r2SCAN gives CoCu₅ (Cmmm) a formation energy of 0.08 eV/atom.
HSE06+D3 predicts that ZrTiSnSe₆ (P3m1) (uniaxial strain ∥ [0001]: +1.5%) has a theoretical Eg (direct) of 0.922 eV, an energy difference ΔE with respect to the unstrained lattice of 0.273 meV per atom and a uniaxial normal stress (compression negative) of 0.301 GPa.
PBEsol predicts that NiCu₂ (I4/mmm) (-2.4% axial strain along [110] at fixed cross-section) (remark: without LO-TO splitting) has an ω_max(Γ) of 273 cm^-1.
r2SCAN predicts that NiCuTe (F4̄3m) has an electron-phonon interaction constant lambda of 0.463 and a 300 K electron mean free path of 5.958 nm.
PBEsol predicts that LiKSO₄ (I4̄) has a formation energy of -1.96 eV/atom.
PBEsol predicts that AgInSb (P4/nmm) has a cell volume per atom of 24.7 A^3/atom.
MS-B86bl predicts that TiRu6Rh (Fm-3m) has a cell volume per atom of 13.7 A^3/atom.
PET-OMat-S (machine-learned potential) gives TiRu₂RhAl₂ (P4mm) a formation energy of -0.82 eV/atom.
WC gives CdHgZn₂Se₄ (P4̄2m) (remark: doubtful: it includes the strain energy of another functional's geometry) a formation energy of -0.50 eV/atom.
HSE06 predicts that Sn₂ClF₅ (I4mm) (remark: without LO-TO splitting) has an ω_max(Γ) of 551 cm^-1.
r2SCAN predicts that PdC₂ (Pa3̄) has a formation energy of 1.07 eV/atom.
r2SCAN+D3(BJ) predicts that SbGaSO₆ (P312) has a formation energy of -1.26 eV/atom.
LDA predicts that CsH₂As (Amm2) has a cell volume per atom of 20.4 A^3/atom.
r2SCAN gives Y₃Ru₂Au (P4/mmm) (uniaxial strain ∥ [100]: -1.5%) a density of states within about 0.2 eV of the Fermi energy of 0.480 states/eV per atom, an energy difference ΔE with respect to the unstrained lattice of 1.778 meV per atom and a uniaxial normal stress (compression negative) of -2.004 GPa.
HISS predicts that Ga2PAs (P3m1) (remark: without LO-TO splitting) has an ω_max(Γ) of 399 cm^-1.
r2SCAN gives rutile-type RuO₂ (-1.5% isotropic strain within the (110) plane) a lattice parameter a of 4.464 Å, a unit-cell parameter c of 3.060 Å, a crystal density of 7.249 g/cc, an average nearest-neighbor distance of 1.922 Å, a shortest O–neighbor distance in the first coordination shell of 1.903 Å and a largest O–ligand distance in the first coordination shell of 1.977 Å. Measurements on unstrained RuO2 (P42/mnm) find a = 4.49, c = 3.106 Å. Measurements on unstrained RuO2 (tetragonal, P42/mnm) find a density of 6970 kg/m³ (298 K).
DD-RSH-CAM gives In₂Al₄P₅As (P3m1) a theoretical E_gap of 2.08 eV.
PBEsol gives AlAsO₄ (F4̄3m) (remark: without LO-TO splitting) an ω_max(Γ) of 1086 cm^-1.
MACE-MPA-0 (machine-learned potential) gives ScZr₃Ge₂ (P4̄m2) (remark: without LO-TO splitting) an ω_max(Γ) of 257 cm^-1.
SevenNet-l3i5 (machine-learned potential) predicts that La₂Rh₄NiPdB₂ (I4/mmm) has a lowest zone-center optical phonon frequency (negative if imaginary) of -59.26 cm^-1.
LDA gives KNaLiSb (R3m) (on the lattice of KNaLiAs) (remark: doubtful: the gap is so narrow that the bands may be crossed or inverted) a theoretical Eg (direct) of 0.115 eV.
r2SCAN predicts that InAlB2N4 (Pmm2) has a crystal density of 5.053 g/cc, an average nearest-neighbor distance of 1.732 Å, a lattice parameter a of 2.863 Å, a unit cell dimension b of 5.782 Å, a unit-cell parameter c of 4.356 Å and a mean first-shell distance at the N site of 1.710 Å.
BEEF-vdW gives Mg₂HgZnTe₄ (P4̄m2) a theoretical E_gap of 0.91 eV.
LC-ωPBE predicts that BaCaOTe (P6₃mc) has a lowest zone-center optical phonon frequency (negative if imaginary) of 48.36 cm^-1.
HSE06+D3(BJ) predicts that Ti₃SSe₃Te₂ (P3m1) has a density of states within about 0.2 eV of the Fermi energy of 0.236 states/eV per atom.
HSE06+BSE gives NaYSeTe (R3m) a binding energy E_bind of the lowest momentum-direct exciton of 0.465 eV and an EX (lowest bright state) of 2.571 eV.
r2SCAN-L predicts that AgCuGa2O4 (P-6m2) has a formation energy of -1.43 eV/atom.
PET-OMat-S (machine-learned potential) gives Ti6Mn3Al2Tl (Cmmm) a formation energy of -0.27 eV/atom.
SCAN0 gives RbN₃ (R3̄m) (in the KN₃ lattice) a theoretical E_gap of 6.32 eV.
r2SCAN0 gives AgIn₃Sb₂Te₂ (P4̄m2) a theoretical Eg (direct) of 1.292 eV.
HSE06 predicts that SrTiPt₂Al (I4̄m2) has a density of states within about 0.2 eV of the Fermi energy of 0.716 states/eV per atom.
HSE06 predicts that Pd₉InSn₂ (P3̄m1) has an isotropic aggregate VP of 4.577 km/s, a transverse wave speed cT in a polycrystalline solid of 2.253 km/s and a θD from elastic constants of 299.0 K.